{"compound": "WC-type vanadium nitride", "method": "derived from VASP (r²SCAN) and from the RPA on formation and cohesion (on r²SCAN's orbitals)", "excess of the RPA's formation energy over the functional's [eV per atom]": 0.18}